Sn$_3$Ge$_3$Se$_5$Te (No. 156), neutral vacancy on the Sn sublattice (site 1 of 3), 36-atom cell, from the pure elements by DFT-PBEsol => formation energy 0.89 eV
La$_4$GePTe$_2$ (No. 10), S-for-P substitution, 1 in 4 by DFT-r2SCAN => density of states within about 0.4 eV of the Fermi level 0.356 states/eV per atom